Calculated properties

With r2SCANh, we obtain for rutile RuO₂ a formation enthalpy of -1.21 eV atom⁻¹. In experiments on it, the formation enthalpy is -305 kJ/mol.